Simulation summary

| Crystal | Case | Method | Remark | Result |
|---|---|---|---|---|
| an O vacancy near the interface of Al2SiO5 on GaN(0001) | 1.1 Å into the amorphous Al2SiO5 from interface 2, the N face, (000-1), of GaN against Al2SiO5 | HISS | one site in one model; a metastable level in HSE06; a lower structure may be missing; the same calculation in HSE06 missed its lab check | (+2/+1) charge transition level above the VBM of GaN 3.50 eV |
| Fe on Ga's site with added H near the interface of Si3N4 on the polar faces of GaN | Ga-face GaN(0001)/Si3N4, interface no. 1, 3.2 Å on the GaN side | HISS | one site in one model; its depth differs with its charge; not checked against measurements | (+1/0) charge transition level above the VBM of GaN 1.25 eV |